When an I atom (bonded to 2 Ni of the surface) of reacted SiH2I2 (split into SiH2 (on Ni and Si), I (on Ni) and I (on Si)) on bare NiSi (010) substrate (Pnma axes, b < a, c) (0.89 nm⁻² coverage) is calculated with r²SCAN on r²SCAN+rVV10 geometries (remark: the thin slab distorts; the surface is metastable, as it has a lower form; other products may be lower), the ground-state QTAIM charge of I is -0.29 e, the QTAIM charge of I in the presence of the core hole, including the hole's charge is 0.04 e and the screening electrons gained by the adsorbate with the core hole (Bader count, which overstates charge transfer) is 0.73. We ran optB88-vdW on rev-vdW-DF2 geometries on an ordered monolayer of the thiol C11H24OS (R-SH → RS* + H*, R = 11-hydroxyundecyl, H* on a surface anion) on bare m-WO3(001) surface (1-molecule cell, 1.84 molecules/nm²) (remark: not checked against measurements; protons moved, so the layer isn't quite the equation's product) and found that its monolayer formation energy per molecule from the uncoated substrate and the vapor (negative values favorable) is -2.16 eV. We ran RPBE on rescaled r²SCAN geometries on Cl trapped at a vacancy of Co in CoAl [Pm-3m] (Cl next to 8 Al and 5 Co, including the vacancy's formation, Cl taken from Cl2 gas, removed Co referred to the pure element) (remark: not checked against measurements; run without spin, though r2SCAN would give the crystal moments) and found that its energy of solution ΔE_sol (ZPE not included) is 4.47 eV and its dissolution energy with r2SCAN zero-point correction is 4.49 eV. We ran HSE06 on In/Y co-substituted wurtzite AlN with cation-site fractions of 12.5% In and 12.5% Y (σ = 0, single SQS configuration, Al36In6Y6N48) (remark: the same calculation in r2SCAN+rVV10 missed its lab check) and found that its thickness-extensional coupling factor squared, k_t² is 9.1 %.